First-principles data

1. hydroxylated m-HfO2(-111) (2.3 terminal OH/nm², 2.3 bridging OH/nm²), reaction O-H* + Ru(tmm)(CO)3 → O-Ru(CO)3(tmm·H)* (Ru(tmm)(CO)3 = tricarbonyl(trimethylenemethane)ruthenium), A = 1.31 nm² per cell: optB88-vdW//r²SCAN+rVV10 (remark: r2SCAN+rVV10 missed its lab check on barriers; a lower path may exist; the adsorbed and transition states count from slightly different forms of the surface; the reference surface relaxed to a lower form; the surface rearranged as it relaxed) barrier height measured from the adsorbed state 1.22 eV